{"formula": "amorphous InGaZnO4 generated with a cooling rate of 3 K/ps", "case": "O atom (bonded to 2 Ga and 1 Zn; 2.99 Å from the defect) at interstitial H (charge -1; as a hydroxyl; nearest metals Ga at 2.4 Å, Zn at 2.5 Å, Ga at 2.5 Å, Zn at 2.7 Å and Zn at 2.8 Å)", "xc": "LAK on r2SCAN geometries", "remark": "such values missed their lab check; a learned potential made the glass; it may ionize in a larger cell; metals trap two of the electrons, and in HSE06 such forms are almost never as stable as charge +1; includes a lasting rearrangement of the glass", "¹⁷O quadrupole coupling C_Q (eQV_zz/h) [MHz]": 5.00}